First-principles data

Formula, System, Method, Remark, Result
bare Ni(111), "ordered monolayer of the carboxylic acid C7H5F9O2 (R-COOH → RCOO* + ½ H2, R = 1H,1H,2H,2H-perfluorohexyl), 2.4 molecules per nm², 1 per cell", optB88-vdW on rev-vdW-DF2 geometries, this kind of calculation missed its lab check; such changes were mostly too negative; noisy by about 0.05 eV, work function shift relative to the uncoated surface 0.33 eV
alpha-phase Al2O3 with a clean exposed (1-102) plane, "ordered monolayer of the phosphonic acid C18H39O3P (R-PO(OH)2 → RPO3H* + H*, R = octadecyl, H* on a surface anion), 2.74 molecules per square nanometre, with 2 in the computational cell", r2SCAN+rVV10 on rev-vdW-DF2 geometries, "this kind of calculation missed its lab check; such changes were mostly too negative; protons moved, so the layer isn't quite the equation's product", "ΔΦ (vacuum level shift, no band bending) -0.25 eV"
clean rutile TiO2 (110) surface, "ordered monolayer of the phosphonic acid C12H24F3O3P (R-PO(OH)2 → RPO3H* + H*, R = 12,12,12-trifluorododecyl, H* on a surface anion), 2.61 molecules per square nanometre, with 1 in the computational cell", rev-vdW-DF2, this kind of calculation missed its lab check; sensitive to the slab's thickness; such changes were mostly too negative, "ΔΦ (vacuum level shift, no band bending) -0.89 eV"
(111) face of bare aluminum, "ordered monolayer of the alcohol C10H5F17O (R-OH → RO* + ½ H2, R = 1H,1H,2H,2H-perfluorodecyl), 2.9 molecules per square nanometre, with 1 in the computational cell", r2SCAN+rVV10 on rev-vdW-DF2 geometries, this kind of calculation missed its lab check; such changes were mostly too negative; a thicker slab binds a little more weakly, work function shift relative to the uncoated surface -0.73 eV
adsorbate-free RuAl(110), "ordered monolayer of the phosphonic acid C6H2F5O3P (R-PO(OH)2 → RPO3H* + ½ H2, R = pentafluorophenyl), 2.66 molecules per square nanometre, with 1 in the computational cell", r2SCAN+rVV10 on rev-vdW-DF2 geometries, this kind of calculation missed its lab check; r2SCAN+rVV10's magnetism here may be an artefact; such changes were mostly too negative, work function shift relative to the uncoated surface 0.03 eV
bare Nb(110), "ordered monolayer of the thiol C10H5F17S (R-SH → RS* + ½ H2, R = 1H,1H,2H,2H-perfluorodecyl), 2.61 molecules per nm², 1 per cell", r2SCAN+rVV10 on rev-vdW-DF2 geometries, this kind of calculation missed its lab check; such changes were mostly too negative, work function shift relative to the uncoated surface -1.07 eV
bare rutile SnO2(110), "ordered monolayer of the thiol C6HF5S (R-SH → RS* + H*, R = pentafluorophenyl, H* on a surface anion), 1.86 molecules per nm², 2 per cell", optB88-vdW on rev-vdW-DF2 geometries, this kind of calculation missed its lab check; sensitive to the slab's thickness; such changes were mostly too negative, "ΔΦ (vacuum level shift, no band bending) -0.73 eV"
pristine (-111) facet of monoclinic-phase ZrO2, "ordered monolayer of the thiol C11H24OS (R-SH → RS* + H*, R = 11-hydroxyundecyl, H* on a surface anion), 2.25 molecules per square nanometre, with 1 in the computational cell", r2SCAN+rVV10 on rev-vdW-DF2 geometries, this kind of calculation missed its lab check; such changes were mostly too negative, "ΔΦ (vacuum level shift, no band bending) -1.22 eV"
bare Pt(111), "ordered monolayer of the alkyne C20H38 (R-C≡CH → RCC* + ½ H2, R = octadecyl), 4.28 molecules per nm², 2 per cell", rev-vdW-DF2, this kind of calculation missed its lab check; such changes were mostly too negative; includes a rearrangement of the surface, work function shift relative to the uncoated surface -2.17 eV
"wurtzite ZnO, clean (10-10) surface", "ordered monolayer of the carboxylic acid C9H18O2 (R-COOH → RCOO* + H*, R = octyl, H* on a surface anion), 2.98 molecules per square nanometre, with 1 in the computational cell", rev-vdW-DF2, this kind of calculation missed its lab check; such changes were mostly too negative, "ΔΦ (vacuum level shift, no band bending) -0.78 eV"
adsorbate-free RuO2(110), "ordered monolayer of the carboxylic acid C5H10O2 (R-COOH → RCOO* + H*, R = butyl, H* on a surface anion), 2.55 molecules per square nanometre, with 1 in the computational cell", rev-vdW-DF2, "this kind of calculation missed its lab check; r2SCAN+rVV10's magnetism here may be an artefact; such changes were mostly too negative; without spin, though the layer may be magnetic", work function shift relative to the uncoated surface -0.99 eV
Si(111):H (1 H per topmost Si), "ordered monolayer of the alkene C8H3F5 (Si-H* + R-CH=CH2 → Si-CH2CH2R*, R = pentafluorophenyl), 3.91 molecules per square nanometre, with 2 in the computational cell", r2SCAN+rVV10 on rev-vdW-DF2 geometries, this kind of calculation missed its lab check; such changes were mostly too negative, "ΔΦ (vacuum level shift, no band bending) 1.01 eV"
bare Au(111), "ordered monolayer of the alkyne C14H26 (R-C≡CH → RCC* + ½ H2, R = dodecyl), 4.58 molecules per nm², 1 per cell", BEEF-vdW on rev-vdW-DF2 geometries, this kind of calculation missed its lab check; such changes were mostly too negative; without the herringbone reconstruction, work function shift relative to the uncoated surface -2.03 eV
adsorbate-free AlN(10-10), "ordered monolayer of the phosphonic acid C18H39O3P (R-PO(OH)2 → RPO3H* + H*, R = octadecyl, H* on a surface anion), 4.32 molecules per square nanometre, with 2 in the computational cell", rev-vdW-DF2, "this kind of calculation missed its lab check; such changes were mostly too negative; protons moved, so the layer isn't quite the equation's product; the molecules pull a cation off the surface, and may etch it", "ΔΦ (vacuum level shift, no band bending) -1.20 eV"
(110) face of bare tungsten, "ordered monolayer of the phosphonic acid C6H2F5O3P (R-PO(OH)2 → RPO3H* + ½ H2, R = pentafluorophenyl), 3.54 molecules per square nanometre, with 2 in the computational cell", optB88-vdW on rev-vdW-DF2 geometries, this kind of calculation missed its lab check; such changes were mostly too negative; noisy by about 0.05 eV, work function shift relative to the uncoated surface -1.11 eV
"bare WC(0001), ending in W", "ordered monolayer of the thiol C10H5F17S (R-SH → RS* + ½ H2, R = 1H,1H,2H,2H-perfluorodecyl), 2.28 molecules per nm², 1 per cell", rev-vdW-DF2, this kind of calculation missed its lab check; such changes were mostly too negative, work function shift relative to the uncoated surface -0.86 eV
(111) face of bare iridium, "ordered monolayer of the thiol C11H24S (R-SH → RS* + ½ H2, R = undecyl), 5.24 molecules per square nanometre, with 1 in the computational cell", r2SCAN+rVV10 on rev-vdW-DF2 geometries, this kind of calculation missed its lab check; such changes were mostly too negative, work function shift relative to the uncoated surface -2.37 eV
"bare tetragonal SrTiO3(001), TiO2-ended", "ordered monolayer of the thiol C10H5F17S (R-SH → RS* + H*, R = 1H,1H,2H,2H-perfluorodecyl, H* on a surface anion), 1.65 molecules per square nanometre, with 1 in the computational cell", rev-vdW-DF2, this kind of calculation missed its lab check; such changes were mostly too negative, "ΔΦ (vacuum level shift, no band bending) 0.22 eV"
"H-terminated (111) face of diamond, one H on every top C atom", "ordered monolayer of the alkene C20H40 (C-H* + R-CH=CH2 → C-CH2CH2R*, R = octadecyl), 5.21 molecules per square nanometre, with 2 in the computational cell", rev-vdW-DF2, this kind of calculation missed its lab check; such changes were mostly too negative, "ΔΦ (vacuum level shift, no band bending) -0.46 eV"
adsorbate-free MgO(100), "ordered monolayer of the carboxylic acid C11H5F17O2 (R-COOH → RCOO* + H*, R = 1H,1H,2H,2H-perfluorodecyl, H* on a surface anion), 3.25 molecules per square nanometre, with 2 in the computational cell", r2SCAN+rVV10 on rev-vdW-DF2 geometries, this kind of calculation missed its lab check; such changes were mostly too negative, "ΔΦ (vacuum level shift, no band bending) 2.49 eV"
clean rutile GeO2 (110) surface, "ordered monolayer of the carboxylic acid C5H10O2 (R-COOH → RCOO* + H*, R = butyl, H* on a surface anion), 3.74 molecules per square nanometre, with 2 in the computational cell", rev-vdW-DF2, this kind of calculation missed its lab check; sensitive to the slab's thickness; such changes were mostly too negative, "ΔΦ (vacuum level shift, no band bending) -2.41 eV"
bare NiAl(110), "ordered monolayer of the phosphonic acid C12H24F3O3P (R-PO(OH)2 → RPO3H* + ½ H2, R = 12,12,12-trifluorododecyl), 3.46 molecules per nm², 2 per cell", rev-vdW-DF2, this kind of calculation missed its lab check; such changes were mostly too negative, work function shift relative to the uncoated surface -0.55 eV
(0001) face of bare titanium, "ordered monolayer of the carboxylic acid C9H18O2 (R-COOH → RCOO* + ½ H2, R = octyl), 5.39 molecules per square nanometre, with 2 in the computational cell", rev-vdW-DF2, "this kind of calculation missed its lab check; r2SCAN+rVV10's magnetism here may be an artefact; such changes were mostly too negative; a carboxylate has bent over, and binds through its carbon too; without spin, though the layer may be magnetic", work function shift relative to the uncoated surface -1.41 eV
bare TiN(100), "ordered monolayer of C6H6O (R-OH → RO* + ½ H2, R = phenyl), 4.48 molecules per nm², 2 per cell", BEEF-vdW on rev-vdW-DF2 geometries, this kind of calculation missed its lab check; such changes were mostly too negative, work function shift relative to the uncoated surface 0.92 eV
bare monoclinic HfO2(001), "ordered monolayer of the thiol C6H5F9S (R-SH → RS* + H*, R = 1H,1H,2H,2H-perfluorohexyl, H* on a surface anion), 2.53 molecules per nm², 2 per cell", BEEF-vdW on rev-vdW-DF2 geometries, this kind of calculation missed its lab check; such changes were mostly too negative; the surface may rebuild to a lower form, "ΔΦ (vacuum level shift, no band bending) -0.05 eV"
(0001) face of bare rhenium, "ordered monolayer of the carboxylic acid C11H5F17O2 (R-COOH → RCOO* + ½ H2, R = 1H,1H,2H,2H-perfluorodecyl), 2.54 molecules per square nanometre, with 1 in the computational cell", rev-vdW-DF2, this kind of calculation missed its lab check; such changes were mostly too negative, work function shift relative to the uncoated surface 0.10 eV
(111) face of bare silver, "ordered monolayer of the phosphonic acid C11H23O3P (R-PO(OH)2 → RPO3H* + ½ H2, R = undec-10-enyl), 4.63 molecules per square nanometre, with 1 in the computational cell", BEEF-vdW on rev-vdW-DF2 geometries, this kind of calculation missed its lab check; such changes were mostly too negative, work function shift relative to the uncoated surface -0.21 eV
pristine (0001) surface of hexagonal La2O3, "ordered monolayer of the alcohol C8H18O (R-OH → RO* + H*, R = octyl, H* on a surface anion), 3.74 molecules per square nanometre, with 2 in the computational cell", BEEF-vdW on rev-vdW-DF2 geometries, this kind of calculation missed its lab check; such changes were mostly too negative; includes a rearrangement of the surface, "ΔΦ (vacuum level shift, no band bending) -1.22 eV"
bare TiC(100), "ordered monolayer of the amine C12H27N (R-NH2 → RNH2*, R = dodecyl), 4.29 molecules per nm², 2 per cell", rev-vdW-DF2, this kind of calculation missed its lab check; such changes were mostly too negative, work function shift relative to the uncoated surface -2.30 eV
adsorbate-free ZrN(100), "ordered monolayer of the carboxylic acid C9H18O2 (R-COOH → RCOO* + ½ H2, R = octyl), 3.82 molecules per square nanometre, with 2 in the computational cell", BEEF-vdW on rev-vdW-DF2 geometries, this kind of calculation missed its lab check; such changes were mostly too negative, work function shift relative to the uncoated surface 0.24 eV
bare β-Ga2O3(010), "ordered monolayer of the carboxylic acid C9H18O2 (R-COOH → RCOO* + H*, R = octyl, H* on a surface anion), 4.37 molecules per nm², 3 per cell", r2SCAN+rVV10 on rev-vdW-DF2 geometries, this kind of calculation missed its lab check; such changes were mostly too negative, "ΔΦ (vacuum level shift, no band bending) -1.92 eV"
(110) face of bare copper, "ordered monolayer of the carboxylic acid C9H18O2 (R-COOH → RCOO* + ½ H2, R = octyl), 4.46 molecules per square nanometre, with 2 in the computational cell", optB88-vdW on rev-vdW-DF2 geometries, this kind of calculation missed its lab check; such changes were mostly too negative; noisy by about 0.05 eV; a thicker slab binds a little more weakly, work function shift relative to the uncoated surface -0.30 eV